rev-vdW-DF2 gives the reaction MoCp(CO)2(NO)* → MoCp(CO)2* + NO* on Mo(321) precovered with 10.8 O per nm² (surface cell area 1.67 nm²) a Mo-N distance in the transition state (breaking bond) of 2.81 Å, a magnitude of the transition state's imaginary frequency (rigid slab) of 44 cm-1, a net Bader charge on the adsorbate in the transition state of -2.99 e and a zero-point correction to the forward barrier of -0.04 eV.

rev-vdW-DF2 gives the reaction Mo(N(CH3)2)4* → Mo(N(CH3)2)3* + N(CH3)2* on Si-terminated tetragonal MoSi2(112) precovered with 4.8 CH3 per nm² (surface cell area 1.65 nm²) (remark: the surface itself rearranges; the layer rearranges into a higher form than its reference, and a lower one may exist; DFT didn't follow the whole path) a Mo-N distance in the transition state (breaking bond) of 3.14 Å, a magnitude of the transition state's imaginary frequency (rigid slab) of 106 cm-1, a net Bader charge on the adsorbate in the transition state of -0.10 e and a zero-point correction to the forward barrier of 0.07 eV.